Calculated properties

GFN1-xTB (tight binding) run on In3AlP4 (space group R3m), +1% biaxial strain parallel to (0001) finished: E(ε) − E(0) = 1.920 meV per atom, direction-averaged in-plane stress σip (positive for tension) = 1.204 GPa